First-principles data

Q: What does PBEsol give for the band of the antisymmetric C-H stretch of CH2 bonded to C and Si (mixed with the antisymmetric C-H stretch of CH2 bonded to two C; one mode per cell) at the reacting site after the step O-H* + Si(nPr)(OMe)3 → O-Si(nPr)(OMe)2* + MeOH on α-cristobalite SiO2(101) slab bearing 4.9 single silanols (≡Si-OH) per square nanometer of surface (1.6 nm² cell) (remark: not checked against measurements; the product may have lower forms; rough, from few k-points)?
A: The I_IR per cell (in-plane, x + y) is 12 km/mol.

Task: estimate the r2SCAN+rVV10 result for the band of the Si-H stretch of SiH bonded to three Si (one mode per cell) at the reacting site after the step N-H* + SiMe3(NMe2) → N-SiMe3* + HNMe2 on dimerized Si(100)-(2×1) slab with one Si–NH2 and one Si–H bond per dimer (all Si–NH2 on the same side of the row) (1.2 nm² cell) (remark: not checked against measurements; this method's intensities are noisy on Si and Ge, and weak ones by twofold or more; the product may have lower forms).
Answer: IR intensity per cell with the field normal to the surface 16 km/mol